Calculated properties

| Formula | Symmetry | Functional | Result |
|---|---|---|---|
| Ag2SnF7 | #15 | r²SCAN shifted to the HSE06 gap | refractive index at 589 nm (at 9° from a) 0.66; refractive index at 589 nm (nearly perpendicular to the ab plane) 1.61; refractive index at 589 nm (along b) 1.71 |
| C16H12Cl2HgN4O2 | #2 | r²SCAN+rVV10 shifted to the HSE06 gap | refractive index at 589 nm (at 33° from a) 1.66; refractive index at 589 nm (at 20° from c) 1.94; refractive index at 589 nm (at 21° from b) 2.38 |
| Cs2CdSnTe4 | I-42m | r²SCAN+rVV10 shifted to the HSE06 gap | refractive index at 589 nm (across c) 2.77; refractive index at 589 nm (along c) 3.11 |
| Li3CuAt4 | I-42m | r²SCAN shifted to the HSE06 gap+SOC | refractive index at 589 nm (across c) 2.13; refractive index at 589 nm (along c) 2.12 |
| Li3NdEr2Se6 | #12 | r²SCAN shifted to the HSE06 gap | refractive index at 589 nm (perpendicular to the ab plane) 2.54; refractive index at 589 nm (along a) 2.70; refractive index at 589 nm (along b) 2.70 |
| RbKPb2F6 | #38 | r²SCAN shifted to the HSE06 gap | refractive index at 589 nm (along a) 1.67; refractive index at 589 nm (along b) 1.66; refractive index at 589 nm (along c) 1.65 |
| C12H15ClO3S | C2 | r²SCAN+rVV10 shifted to the HSE06 gap | refractive index at 589 nm (at 31° from c) 1.62; refractive index at 589 nm (along b) 1.74; refractive index at 589 nm (at 35° from a) 1.86 |
| InHS | #12 | r²SCAN+rVV10 shifted to the HSE06 gap | refractive index at 589 nm (along b) 2.39; refractive index at 589 nm (at 4° from a) 2.41; refractive index at 589 nm (nearly perpendicular to the ab plane) 2.50 |
| Y2Ag2Te3S | #8 | r²SCAN+rVV10 shifted to the HSE06 gap | refractive index at 589 nm (at 8° from c) 3.55; refractive index at 589 nm (along b) 3.67; refractive index at 589 nm (nearly perpendicular to the bc plane) 3.71 |
| Rb2CuBr4 | #123 | r²SCAN+rVV10 shifted to the HSE06 gap | refractive index at 589 nm (across c) 2.31; refractive index at 589 nm (along c) 1.63 |
| K3AsO3S | #161 | r²SCAN shifted to the HSE06 gap | refractive index at 589 nm (across c) 1.67; refractive index at 589 nm (along c) 1.77 |
| C7H9CuMo3N5O10 | #11 | r²SCAN+rVV10 shifted to the HSE06 gap | refractive index at 589 nm (along b) 1.95; refractive index at 589 nm (at 41° from a) 2.04; refractive index at 589 nm (at 42° from c) 2.07 |
| Nb3SeICl6 | #156 | r²SCAN+rVV10 shifted to the HSE06 gap | refractive index at 589 nm (across c) 2.31; refractive index at 589 nm (along c) 2.65 |
| Cs2PbBrCl3 | #107 | r²SCAN shifted to the HSE06 gap+SOC | refractive index at 589 nm (across c) 2.01; refractive index at 589 nm (along c) 1.89 |
| SrIn2F6 | #15 | r²SCAN shifted to the HSE06 gap | refractive index at 589 nm (along b) 1.54; refractive index at 589 nm (along c) 1.54; refractive index at 589 nm (perpendicular to the bc plane) 1.68 |
| MgSbS2Br | #12 | r²SCAN+rVV10 shifted to the HSE06 gap | refractive index at 589 nm (at 36° from c) 2.55; refractive index at 589 nm (at 38° from a) 2.94; refractive index at 589 nm (along b) 2.98 |
| Sr2RuO5 | #62 | r²SCAN shifted to the HSE06 gap | refractive index at 589 nm (along a) 1.57; refractive index at 589 nm (along b) 2.55; refractive index at 589 nm (along c) 1.46 |
| Rb2ZrW3O12 | R-3m | r²SCAN shifted to the HSE06 gap | refractive index at 589 nm (across c) 2.19; refractive index at 589 nm (along c) 2.24 |
| HgSb4S8 | #15 | r²SCAN+rVV10 shifted to the HSE06 gap | refractive index at 589 nm (nearly perpendicular to the bc plane) 3.49; refractive index at 589 nm (at 7° from c) 3.94; refractive index at 589 nm (along b) 4.18 |
| K8Sb2Po | #71 | r²SCAN shifted to the HSE06 gap+SOC | refractive index at 589 nm (along a) 2.83; refractive index at 589 nm (along b) 2.82; refractive index at 589 nm (along c) 2.90 |
| Mg2Ti3O8 | #12 | r²SCAN shifted to the HSE06 gap | refractive index at 589 nm (nearly perpendicular to the bc plane) 2.07; refractive index at 589 nm (along b) 2.22; refractive index at 589 nm (at 7° from c) 2.22 |
| CrAmO3 | #62 | r²SCAN+U shifted to the HSE06 gap | refractive index at 589 nm (along a) 2.40; refractive index at 589 nm (along b) 2.53; refractive index at 589 nm (along c) 2.42 |
| RbAuPaTe3 | #63 | r²SCAN+rVV10 shifted to the HSE06 gap | refractive index at 589 nm (along a) 3.04; refractive index at 589 nm (along b) 2.76; refractive index at 589 nm (along c) 3.19 |
| MgW2O6 | #31 | r²SCAN+U shifted to the HSE06 gap | refractive index at 589 nm (along a) 2.78; refractive index at 589 nm (along b) 1.83; refractive index at 589 nm (along c) 1.54 |
| Cs3In2Cl9 | R-3c | r²SCAN+rVV10 shifted to the HSE06 gap | refractive index at 589 nm (across c) 1.78; refractive index at 589 nm (along c) 1.77 |
| KCuMoCl6 | #15 | r²SCAN+U+rVV10 shifted to the HSE06 gap | refractive index at 589 nm (along b) 1.72; refractive index at 589 nm (at 13° from c) 1.83; refractive index at 589 nm (at 16° from a) 2.29 |
| CaH4C4O6 | #20 | r²SCAN shifted to the HSE06 gap | refractive index at 589 nm (along a) 1.74; refractive index at 589 nm (along b) 1.67; refractive index at 589 nm (along c) 1.58 |
| CsRbGeBr4 | #107 | r²SCAN+rVV10 shifted to the HSE06 gap | refractive index at 589 nm (across c) 2.43; refractive index at 589 nm (along c) 2.03 |
| K3SnTe3 | #14 | r²SCAN+rVV10 shifted to the HSE06 gap | refractive index at 589 nm (along b) 2.70; refractive index at 589 nm (at 12° from c) 2.72; refractive index at 589 nm (at 39° from a) 3.56 |
| Na2LaBiSe4 | #10 | r²SCAN shifted to the HSE06 gap+SOC | refractive index at 589 nm (at 9° from c) 3.19; refractive index at 589 nm (nearly perpendicular to the bc plane) 3.52; refractive index at 589 nm (along b) 3.77 |
| LiLuTeS | P3m1 | r²SCAN shifted to the HSE06 gap+SOC | refractive index at 589 nm (across c) 2.67; refractive index at 589 nm (along c) 2.39 |
| Ca3Co2O6 | #15 | r²SCAN+U shifted to the HSE06 gap | refractive index at 589 nm (along b) 2.14; refractive index at 589 nm (at 34° from c) 2.15; refractive index at 589 nm (at 38° from a) 2.46 |